First-principles data

## La3Ag3Zn8 (space group C2/m), neutral missing Ag atom (next to 4 Ag and 4 Zn), 28-site supercell, all Δμ = 0 relative to the elemental phases
HSE06 results
remark: doubtful: it includes the strain energy of another functional's geometry
defect formation energy: 1.41 eV

## PtSi2 (space group Pnnm), substitutional Ga impurity at the Si site, 1 of 16 replaced
r²SCAN results
density of states N(E) averaged over approximately E_F ± 0.4 eV: 0.323 states/eV per atom